compound  symmetry  functional  result
EuC2  I4/mmm  GGA-PBEsol  cell parameter a 3.809 angstrom; cell length c 6.412 angstrom; density 6.282 g/cc; mean NN distance 1.708 angstrom; shortest Eu–neighbor distance in the first coordination shell 2.567 angstrom; distance from Eu to its farthest first-shell neighbor 2.768 angstrom
CsYIn2I4Br2  P1  GGA-PBEsol  incompressibility 11 GPa